Computed values

Within r2SCAN meta-GGA, double perovskite La2MgGeO6 (10-14) (outermost layer O, subsurface O and La2MgGeO2, from the bulk band edges) is found to have an electron affinity χ of 1.8 eV.
Within r2SCAN+rVV10, orthorhombic Ba2ScInS5 (100) (Cmc2_1) (outermost layer Ba2ScInS5, subsurface Ba2ScInS5) is found to have a direction-averaged surface stress (tensile positive) of 0.1 N/m.
Ag migration by the vacancy mechanism in AgCd2GaS4 (Pmn21) (charge: 1, path: the easiest) was studied in HSE06 on a learned potential's paths, where its barrier height for migration equals 1.27 eV.
The (111) surface of NdPt2 (Fd-3m) (ending in half a plane of Pt over Nd) was studied in r2SCAN meta-GGA, where its out-of-plane displacement of outer platinum atoms (positive away from the slab centre) equals -0.07 angstrom.